Calculated properties

Compound	Case	Functional	Ge-H Wiberg bond order (bond to the leaving group)	Intrinsic atomic orbital charge on the central Ge [e]	Intrinsic atomic orbital charge on the leaving H [e]
second transition state in the aqueous cleavage of the Ge-H bond of Ge(GeH3)2F-H (a cluster model of germanium) by HF2⁻	3 further explicit waters, etchant at 1 mol/L, associative path; at this point: Ge-H breaks and H transfer	ωB97M-V/SMD//B3LYP-D4	0.33	0.86	-0.26